Computed values

| Formula | Symmetry | Case | Method | Valence band maximum below the vacuum level [eV] |
|---|---|---|---|---|
| O1 S1 Sr2 | R-3m | (11-20)-oriented surface, 7.8 Å thin film | PBE | 4.16 |
| Ge1 N4 Si2 | P21/m | (010)-oriented surface, 5.9 Å thin film | revPBE+D3(BJ) | 5.87 |